Task: estimate the r2SCAN meta-GGA result for palladium diffusion via vacancies in RuTi in Pm$\bar{3}$m, cubic (substitutional on the Ru site, paired with V_Ru).
Answer: Bader charge of Pd (at the transition state) -1.42 e, magnetic moment of Pd (at the transition state) 0 μB, relaxation volume (at the transition state) 3.2 Å³, shortest Pd-Ti distance (at the transition state) 2.66 Å and shortest Pd-Ru distance (at the transition state) 3.02 Å

Q: What does r2SCAN meta-GGA give for aluminum-site palladium in OsAl in Pm$\bar{3}$m, cubic?
A: The Bader charge of Pd is -0.19 e, the magnetic moment of Pd is 0 μB, the relaxation volume is 2.4 Å³, the shortest Pd-Os distance is 2.61 Å and the shortest Pd-Al distance is 2.99 Å.

Q: What does r2SCAN on r2SCAN+rVV10 geometries give for a surface Pd atom (bonded to H and 9 Pd, and to Ge of the adsorbate; 0.1 Å above the adsorbate-free surface's top heavy atom; one of 3 alike) beside reacted GeH4 (split into GeH (on Pd) and 3 × H (on Pd)) on bare Pd(111) (coverage 0.95 per nm²) (remark: other products may be lower)?
A: The Bader charge of Pd (ground state) is -0.11 e and the Bader charge of Pd (with the core hole, counting its charge) is 0.10 e.

Q: What does r2SCAN meta-GGA give for palladium diffusion via vacancies in Ru$_{2}$Al$_{3}$ in I4/mmm, tetragonal (substitutional on the Ru site, paired with V_Ru)?
A: The Bader charge of Pd (in the lowest state) is -2.27 e, the magnetic moment of Pd (in the lowest state) is 0 μB, the relaxation volume (in the lowest state) is 0.0 Å³, the shortest Pd-Al distance (in the lowest state) is 2.54 Å and the shortest Pd-Ru distance (in the lowest state) is 2.95 Å.

Q: What does r2SCAN meta-GGA give for an extra Pd atom in amorphous Ti47N33O20 (relaxed from the largest voids, mean over sites) (remark: a learned potential made the glass)?
A: The Bader charge of Pd (at the easiest hop's saddle) is -0.09 e, the Bader volume of Pd (at the easiest hop's saddle) is 18.3 Å³, the magnetic moment of Pd (at the easiest hop's saddle) is 0 μB and the distance from Pd to its nearest atom (at the easiest hop's saddle) is 2.10 Å.

Q: What does r2SCAN meta-GGA give for interstitial Pd in amorphous Cu$_{50}$Ta$_{50}$ (geometry-optimized from the largest cavities, site average) (remark: a learned potential made the glass)?
A: The Bader charge of Pd (at the easiest hop's saddle) is -0.93 e, the Bader volume of Pd (at the easiest hop's saddle) is 17.9 Å³, the magnetic moment of Pd (at the easiest hop's saddle) is 0 μB and the distance from Pd to its nearest atom (at the easiest hop's saddle) is 2.43 Å.